Calculated properties

According to HSE06-D3(BJ)//r²SCAN+rVV10, the etch step (*Si)2SiCl2 + F2(g) → (*Si)SiCl2F + *SiF (F2 breaking the Si-Si back bond; once the site has reacted with 1 Cl2) on Si(111), with one Cl on each top Si atom (1.15 nm² cell) (remark: not checked against measurements; an adsorbed atom starts beneath the surface; includes the strain of a crowded layer) has a ΔE$_{ads}$ before reaction (negative if bound) of -0.02 eV and an energy of reaction at the most stable site found, referenced to the separated reactants of -7.37 eV.